Computed values

[DFT (r2SCAN)] Sc4Ni2Zn (No. 166) (remark: metallic, and in good metals electrons carry most of the heat): Pugh's ratio B/G = 3.06, longitudinal sound velocity = 5.09 km/s, sound velocity v_T (shear mode) = 2.43 km/s, mean sound velocity v_m = 2.73 km/s, Θ_D = 310 K, glass limit of κ_lat = 0.80 W/m-K
[DFT (r2SCAN)] Y3Au2Zn (No. 123) (remark: metallic, and in good metals electrons carry most of the heat): Pugh's ratio B/G = 2.30, longitudinal sound velocity = 3.86 km/s, sound velocity v_T (shear mode) = 2.03 km/s, mean sound velocity v_m = 2.27 km/s, Θ_D = 238 K, glass limit of κ_lat = 0.55 W/m-K
[DFT (r2SCAN)] Y3Ga3Al2O12 (No. 230): Pugh's ratio B/G = 1.78, longitudinal sound velocity = 7.68 km/s, sound velocity v_T (shear mode) = 4.36 km/s, mean sound velocity v_m = 4.84 km/s, Θ_D = 644 K, glass limit of κ_lat = 1.8 W/m-K
[DFT (r2SCAN)] MgRh2Zn2 (No. 127) (remark: metallic, and in good metals electrons carry most of the heat): Pugh's ratio B/G = 2.56, longitudinal sound velocity = 5.19 km/s, sound velocity v_T (shear mode) = 2.63 km/s, mean sound velocity v_m = 2.95 km/s, Θ_D = 360 K, glass limit of κ_lat = 0.98 W/m-K
[DFT (r2SCAN)] Cu2Ga2Se3S (No. 5): Pugh's ratio B/G = 2.17, longitudinal sound velocity = 4.73 km/s, sound velocity v_T (shear mode) = 2.53 km/s, mean sound velocity v_m = 2.82 km/s, Θ_D = 305 K, glass limit of κ_lat = 0.72 W/m-K
[DFT (r2SCAN)] La2NiN2 (I4/mmm) (remark: metallic, and in good metals electrons carry most of the heat): Pugh's ratio B/G = 2.18, longitudinal sound velocity = 5.18 km/s, sound velocity v_T (shear mode) = 2.76 km/s, mean sound velocity v_m = 3.09 km/s, Θ_D = 357 K, glass limit of κ_lat = 0.90 W/m-K
[DFT (r2SCAN)] YZrCu (No. 63) (remark: metallic, and in good metals electrons carry most of the heat): Pugh's ratio B/G = 1.99, longitudinal sound velocity = 4.63 km/s, sound velocity v_T (shear mode) = 2.54 km/s, mean sound velocity v_m = 2.83 km/s, Θ_D = 302 K, glass limit of κ_lat = 0.69 W/m-K
[DFT (r2SCAN)] tetragonal SiS2 (No. 122): Pugh's ratio B/G = 1.37, longitudinal sound velocity = 5.09 km/s, sound velocity v_T (shear mode) = 3.09 km/s, mean sound velocity v_m = 3.42 km/s, Θ_D = 361 K, glass limit of κ_lat = 0.79 W/m-K
[DFT (r2SCAN)] Na2AsH (No. 107): Pugh's ratio B/G = 1.83, longitudinal sound velocity = 3.95 km/s, sound velocity v_T (shear mode) = 2.22 km/s, mean sound velocity v_m = 2.47 km/s, Θ_D = 264 K, glass limit of κ_lat = 0.60 W/m-K
[DFT (r2SCAN)] CdP4O11 (No. 2): Pugh's ratio B/G = 1.30, longitudinal sound velocity = 4.31 km/s, sound velocity v_T (shear mode) = 2.66 km/s, mean sound velocity v_m = 2.93 km/s, Θ_D = 366 K, glass limit of κ_lat = 0.94 W/m-K
[DFT (r2SCAN)] Ca2InIrO6 (P21/c): Pugh's ratio B/G = 2.41, longitudinal sound velocity = 6.19 km/s, sound velocity v_T (shear mode) = 3.20 km/s, mean sound velocity v_m = 3.58 km/s, Θ_D = 463 K, glass limit of κ_lat = 1.3 W/m-K
[DFT (r2SCAN)] V2RhIr3 (Cmmm) (remark: metallic, and in good metals electrons carry most of the heat): Pugh's ratio B/G = 1.92, longitudinal sound velocity = 5.75 km/s, sound velocity v_T (shear mode) = 3.19 km/s, mean sound velocity v_m = 3.55 km/s, Θ_D = 442 K, glass limit of κ_lat = 1.2 W/m-K